First-principles data

| formula | symmetry | case | functional | remark | surface energy [J m⁻²] |
|---|---|---|---|---|---|
| face-centered cubic Li | - | (0 0 1) facet, 15.1 Å film | DFT-LDA | doubtful: it includes the strain energy of another functional's geometry | 0.59 |
| GeSiO4 | Pmn21 | (100) surface, 8.4 Å film | PET-OMAD-S (machine-learned potential) | - | 2.22 |
| alpha2-Ti3Ga | - | (0001) facet, 20.7 Å film | GGA-PBEsol | - | 2.17 |
| half-Heusler NiZnSb | - | (1 1 0) facet, 6.2 Å film | GGA-PBE | doubtful: it includes the strain energy of another functional's geometry | 1.06 |
| AuGaTe2 | No. 160 | (11-20) facet, 4.5 Å film | PET-OMat-S (machine-learned potential) | - | 0.04 |
| MnP-type IrSi | - | (0 0 1) facet, 6.3 Å film | MACE-MPA-0 (machine-learned potential) | - | 2.13 |
| Zr4CAs4 | No. 139 | (1 0 0) facet, 4.6 Å film | GGA-PBEsol | - | 0.69 |
| chalcopyrite CuGaTe2 | I-42d | (110) surface, 6.5 Å film | PET-OMAD-S (machine-learned potential) | - | 0.33 |
| baddeleyite-type TaNO | - | (0 0 1) facet, 5.2 Å film | GGA-PBEsol | doubtful: it includes the strain energy of another functional's geometry | 1.69 |
| MgCuSn | F-43m | (110) surface, 10.9 Å film | PET-OMAD-S (machine-learned potential) | - | 0.95 |
| NbMoN2 | No. 194 | (11-20) facet, 4.4 Å film | MACE-MPA-0 (machine-learned potential) | - | 2.18 |
| zinc-blende AlP | No. 216 | (1 1 0) facet, 7.7 Å film | rSCAN | doubtful: it includes the strain energy of another functional's geometry | 1.02 |